First-principles data

compound, method, remark, energy relative to the NiAs type structure [meV/atom]
zinc-blende magnesium selenide, LDA, doubtful: it includes the strain energy of another functional's geometry, 72.61